Computed values

Task: estimate the GGA-PBEsol result for the point defect B_{Si} in titanium disilicide [Cmcm, #63] (4c silicon site, first neighbor another silicon atom 2.51 Å away) (remark: not checked against measurements).
Answer: defect formation energy relative to the lowest-energy B site at the Ti-rich limit where a native defect becomes spontaneous 0.68 eV, defect formation energy relative to the lowest-energy B site at the Si-rich limit where a native defect becomes spontaneous 0.68 eV and formation energy relative to the most stable B site, at the midpoint of the chemical potential range 0.68 eV

Task: estimate the GGA-PBEsol result for interstitial B in VSi2 [P6222] (remark: not checked against measurements).
Answer: defect formation energy relative to the lowest-energy B site at the V-rich limit where a native defect becomes spontaneous 0.94 eV, defect formation energy relative to the lowest-energy B site at the Si-rich limit where a native defect becomes spontaneous 0.00 eV and formation energy relative to the most stable B site, at the midpoint of the chemical potential range 0.05 eV